DFT results

## anatase (O2Ti), Al_{Ti} center, charge 0, spin 1/2, about Cs symmetry, nucleus: Ti with 6 O at 1.88 to 2.28 Å, 2.28 Å from the atom with the most spin
hybrid DFT (HSE06) results
remark: a lower, rearranged state exists
isotropic HFCC of titanium-47: 1.78 MHz
dipolar hyperfine constant T for ⁴⁷Ti (A∥ = a_iso + 2T): 0.04 MHz
⁴⁷Ti quadrupolar coupling constant: 29.4 MHz
electric field gradient asymmetry parameter: 0.02
Voronoi spin population of the atom: -0.009 electrons
s-orbital spin population in the atom's PAW sphere: -0.001 electrons